With DFT (r2SCAN), we obtain for Zn2InSbO6 (R3, No. 146) an ordinary index of refraction no (E ⊥ c) of 2.085 and a refractive index nc (E ∥ c) of 2.050.
Calculations on BaAl2O4 (Ama2, No. 40) with DFT (r2SCAN) (remark: signs depend on the cell's orientation) yield a r33^el of 0.52 pm/V, a r51^el of -0.17 pm/V, a r23^el of -0.41 pm/V, a r13^el of -0.16 pm/V and a r42^el of -0.42 pm/V.
Calculations on Hg3HfSe2Cl6 (P21/c) with r2SCAN+rVV10 yield a Hg a-axis RMS displacement at 298 K of 0.198 Å, a square root of the b-axis mean-square displacement of Hg at 298 K of 0.145 Å, a Hg c-axis RMS displacement at 298 K of 0.149 Å, a Hf a-axis RMS displacement at 298 K of 0.112 Å, a square root of the b-axis mean-square displacement of Hf at 298 K of 0.130 Å and a Hf c-axis RMS displacement at 298 K of 0.124 Å.
With r2SCAN+U, we obtain for MnSb2O6 (P-31m) (at 300 K) a median phonon mean free path for heat conduction of 45 nm, a κ-weighted median phonon speed of 3.0 km s⁻¹ and a median phonon scattering time for heat-carrying modes of 12 ps.
With DFT (r2SCAN), we obtain for ScGa2 (Imma) a 1D u_rms(Sc) at 0 K of 0.046 Å and a 1D u_rms(Ga) at 0 K of 0.044 Å.
Calculations on negative charge carriers (e⁻) in Bi2O2Te (I4/mmm, No. 139) with HSE06+SOC yield a maximum power factor divided by relaxation time at 300 K of 5.8 ×10¹⁰ W/(m K² s), a maximum power factor divided by relaxation time at 600 K of 19 ×10¹⁰ W/(m K² s) and a maximum power factor divided by relaxation time at 900 K of 34 ×10¹⁰ W/(m K² s).
Calculations on Ba3Co3(TeO6)(PO4)2 (P321, No. 150) (T/K = 300) with r2SCAN+U yield a lattice contribution to the thermal conductivity of 1.5 W/m-K, a lattice thermal conductivity without isotope scattering of 1.5 W/m-K, a phonon thermal conductivity κph in grains of size 100 nm of 1.2 W/m-K, a phonon thermal diffusivity of 0.71 mm²/s, a constant-volume volumetric heat capacity ρc_v of 2.11 MJ/(m³ K) and a heat-capacity-weighted anharmonic linewidth (% of frequency) of 4.4.
With DFT (r2SCAN), we obtain for ordered K0.5Na0.5C (Pnma, No. 62) a Fröhlich coupling constant α for electrons of 5.26, an Eb (electron polaron) of 221 meV, a hole–LO-phonon Fröhlich coupling αh of 6.96 and a ⟨ħω_LO⟩ of 39 meV.